Calculated properties

At the DFT-PBE level, Hf5TiN6 (P-3m1, no. 164) shows a lattice constant a of 3.187 Å, a lattice constant c of 15.54 Å, a density of 12.44 g/cm³ and a mean distance to the nearest neighbour of 2.243 Å.